DFT (PBEsol) run on EuPd₂Pt₂Ag (space group Imm2) finished: compression modulus = 154 GPa
hybrid DFT (HSE06) run on BeAu2SnS4 (space group I-4), on the lattice of BeAg2SnS4 finished: calculated minimum direct energy gap = 0.934 eV
rVV10 run on RuNiMgGa (space group F-43m), at the lattice parameters of RuNiZnGa finished: lowest zone-center optical phonon frequency (negative if imaginary) = 194.3 cm^-1
DFT (PBEsol) run on Pd3AgCu2 (space group P-3m1) finished: electron-phonon resistivity at 300 K = 3.0 micro-ohm cm
EAM (force field) run on Ta₂W₄Mo (space group R-3m) (remark: without LO-TO splitting) finished: top zone-centre optical mode = 218 cm^-1
DFT (r2SCAN) run on ordered MnAs₃.₅P₀.₅ (space group P1) finished: calculated band gap = 0.26 eV
hybrid DFT (HSE06) run on MnSiO₃ (space group R-3), at the lattice parameters of MnGeO₃ finished: calculated band gap = 4.58 eV
r2SCAN+D3(BJ)-ATM run on InGa₃BAs₅ (space group Cm) finished: hole effective mass (harmonic mean over directions) = 0.119 m0, enthalpy of mixing ΔH_mix from the Imm2 end members InGa₄As₅ and InB₄As₅ = 49.92 meV atom⁻¹
SCAN run on HfAuAgZn (space group F-43m) finished: near-Fermi-level density of states (DOS, window half-width ≈ 0.2 eV) = 0.326 states/eV per atom, mean carrier speed at the Fermi energy = 6.608 10⁵ m/s
TM run on PdPt₃S₄ (space group Fmmm) finished: atomic volume = 18.4 Å³ per atom
DFT (r2SCAN) run on ordered CaAs₀.₅P₃.₅ (space group P1) finished: transverse sound velocity vt of the polycrystalline aggregate = 3.083 km/s, elastic Debye temperature θD = 356.8 K
PET-MAD-S 1.6 (machine-learned potential) run on BaPdH₆ (space group R-3m) finished: elastic stiffness constant C44 = 23.80 GPa, Poisson's ratio (Hill) = 0.240, polycrystalline P-wave velocity = 3.655 km/s, transverse sound velocity vt of the polycrystalline aggregate = 2.136 km/s, elastic Debye temperature θD = 308.1 K